PBE gives Mg3Hg2 (space group P4/mbm) a formation energy of -0.2 eV per atom. r2SCAN+rVV10 predicts that Lu$_4$PNCl$_4$ (space group P$\bar{3}$m1, trigonal) has a formation energy of -2.2 eV per atom. r2SCAN+rVV10 predicts that ScICl$_4$ (space group C2/m, monoclinic) has a formation energy of -1.7 eV per atom. r2SCAN gives the vanadium nitride V$_3$N$_2$ (space group R$\bar{3}$m, rhombohedral) a formation energy of -1.1 eV per atom. r2SCAN predicts that the scandium palladium hydride ScPdH (space group P4/mmm, tetragonal) has a formation energy of -0.7 eV per atom. vdW-DF3-opt2 gives the rubidium iridium silicide RbIrSi (space group P4/nmm, tetragonal) a formation energy of -0.4 eV per atom. r2SCAN predicts that intermetallic Ti$_6$RuBi$_2$ (space group P$\bar{6}$2m, hexagonal) has a formation energy of -0.2 eV per atom. r2SCAN+rVV10 gives the barium copper telluride BaCuTe$_2$ (space group P4/nmm, tetragonal) a formation energy of -1.1 eV per atom. r2SCAN predicts that the actinium gallium aluminum hydride AcGaAlH (space group P3m1, trigonal) has a formation energy of -0.5 eV per atom. r2SCAN+rVV10 predicts that Zr2NbMoHg (space group I4mm) has a formation energy of -0.2 eV per atom. r2SCAN gives ScNiGa3 (space group Pm-3m) a formation energy of -0.2 eV per atom. r2SCAN predicts that Si$_2$B$_3$ON$_5$ (space group Cm, monoclinic) (non-spin-polarized) has a formation energy of -1.5 eV per atom. r2SCAN predicts that the calcium aluminum arsenide Ca$_3$Al$_2$As$_4$ (space group C2/c, monoclinic) has a formation energy of -1.1 eV per atom. r2SCAN predicts that CdAg2Pr (space group Fm-3m, #225) has a formation energy of -0.3 eV per atom. r2SCAN predicts that BaCuH3 (space group I4/mcm) has a formation energy of -0.4 eV per atom. r2SCAN+rVV10 gives ErSCl (space group Pmmn) a formation energy of -2.5 eV per atom. PBEsol gives the calcium indium telluride CaIn$_2$Te (space group I4/mmm, tetragonal) a formation energy of -0.6 eV per atom. r2SCAN+rVV10 gives HfTiIr2As2 (space group R3m) a formation energy of -1.0 eV per atom. HSE06 gives chalcopyrite AlAgSe$_2$ a formation energy of -0.8 eV per atom. r2SCAN+rVV10 gives the sodium scandium oxide NaScO$_2$ (space group Cmme, orthorhombic) a formation energy of -3.1 eV per atom. r2SCAN predicts that the barium aluminum silicide Ba$_4$AlSi$_3$ (space group Pmc2$_1$, orthorhombic) has a formation energy of -0.5 eV per atom. r2SCAN gives intermetallic PtZnAl (space group F$\bar{4}$3m, cubic) a formation energy of -0.7 eV per atom. r2SCAN gives the barium copper iridium nitride Ba$_2$CuIrN$_2$ (space group P4$_2$/mnm, tetragonal) a formation energy of -0.5 eV per atom. r2SCAN predicts that intermetallic Sc$_2$MgIn (space group Fm$\bar{3}$m, cubic) has a formation energy of -0.4 eV per atom.